DFT results

With r²SCAN, we obtain for Y3Mg3CuAgAu [P-6] a R(450 nm) of 54 %, a R(550 nm) of 67 %, a R(633 nm) of 66 % and a R(650 nm) of 67 %.